Calculated properties

ThAlTe (space group I4/mmm, no. 139)
functional: DFT (PBE)
formation enthalpy: -0.71 eV atom⁻¹

Nd(OH)$_3$·H$_2$O (space group Pnma, no. 62)
functional: r2SCAN+rVV10
formation enthalpy: -1.76 eV atom⁻¹

HgMoTe (space group P63/mmc), no spin
functional: r2SCAN+rVV10
formation enthalpy: -0.12 eV atom⁻¹

CrPO$_4$ (space group Cmmm, no. 65)
functional: r2SCAN+U
formation enthalpy: -2.18 eV atom⁻¹

EuBaCs$_2$Br$_6$ (space group P2$_1$/c, no. 14)
functional: DFT (PBE)
formation enthalpy: -2.03 eV atom⁻¹

D022 Al$_3$Ti
functional: r2SCAN meta-GGA
formation enthalpy: -0.43 eV atom⁻¹
experimental value: formation enthalpy -34 kcal/mol

K3Nb3O6(BO3)2 (space group P31m)
functional: r2SCANh
formation enthalpy: -2.76 eV atom⁻¹

FeNaSe$_2$ (space group Fdd2, no. 43)
functional: r2SCAN+rVV10
formation enthalpy: -0.74 eV atom⁻¹

CoSI (space group F$\bar{4}$3m, no. 216)
functional: r2SCAN+rVV10
formation enthalpy: -0.30 eV atom⁻¹

HgTl$_2$F$_6$ (space group P4/nmm, no. 129)
functional: r2SCAN meta-GGA
formation enthalpy: -1.81 eV atom⁻¹

VRe3Ni2 (space group P-62m)
functional: r2SCAN meta-GGA
formation enthalpy: -0.01 eV atom⁻¹

CsRbSn2I6 (space group Fm-3m)
functional: HSEsol
formation enthalpy: -0.97 eV atom⁻¹

K4BaU3O12 (space group R-3)
functional: r2SCAN+rVV10
formation enthalpy: -3.02 eV atom⁻¹

TaCoHg$_2$O$_6$ (space group R$\bar{3}$, no. 148)
functional: r2SCAN meta-GGA
formation enthalpy: -1.47 eV atom⁻¹

Ag$_5$Pd$_2$La$_{12}$ (space group Immm, no. 71), no spin
functional: r2SCAN meta-GGA
formation enthalpy: -0.26 eV atom⁻¹

FeBr2 (space group C2/m)
functional: r2SCAN+U
formation enthalpy: -0.84 eV atom⁻¹
experimental value: FeBr2 (P-3m1): formation enthalpy -249.8 kJ/mol (298 K)